Simulation summary

[the study of adsorption in HSE06+D4 (starting from r²SCAN+rVV10's structures)] Cu2CdSnS4(100) (space group I-4): adsorption energy of O by HSE06+D4 = 0.71 eV, adsorption energy of S by HSE06+D4 = -0.95 eV, adsorption energy of O less that of S by HSE06+D4 = 1.66 eV
[the study of adsorption in HSE06+D4 (starting from r²SCAN+rVV10's structures)] Sr3AlN3(001) (space group C2/m): adsorption energy of O by HSE06+D4 = 0.40 eV